DFT results

With PBEsol on HSE06 geometries, we obtain for the model's only Hf atom bonded to five O in the amorphous HfO2 in a stack of HfO<sub>2</sub>-covered Ge(001) (remark: atoms' shifts narrowly missed their lab check; one small model of the interface; the frozen core made Hf's shifts 21% too large in test molecules) a Hf 4f initial-state CLS with respect to the average line position in the a-HfO<sub>2</sub> interior of -0.33 eV.